Simulation summary

RuLaSbO6 (#149) was studied in r2SCAN, where its heat of formation equals -2.08 eV atom⁻¹.
Within r2SCAN+rVV10, Ga3NiBa (#107) (remark: doubtful: it includes the strain energy of another functional's geometry) is found to have a heat of formation of -0.40 eV atom⁻¹.